formula & space group & case & theory & result \\
\hline
KIrS2 & P-3m1 & (11-20) surface, 11.0-Å-thick slab & optB88-vdW & ionization potential 3.53 eV \\
In2Ga2PAs3 & Fmm2 & V_Ga^{0} defect, 32 atoms/cell & HSE & computed widest DOS gap near the Fermi level EF 0.780 eV; computed E_gap (HOMO-LUMO) 0.000 eV \\
In3GaPAs3 & P1 & Ge_As defect (next to 4 In), 1 in every 12 substituted & r²SCAN & a-axis length 4.187 Å; lattice constant b 7.308 Å; unit cell dimension c 7.284 Å; average distance from the dopant site to its 4 nearest neighbors 2.576 Å; change in average atomic volume 0.064 % \\
Co3Al2B2 & Cmmm & (100) surface, 7.3-Å-thick slab & r²SCAN & near-Fermi-level density of states (DOS, window half-width ≈ 0.2 eV) 0.386 states/eV per atom; spin polarization near EF -9.73 %; maximum spin magnetic moment on a single atom 1.455 μB \\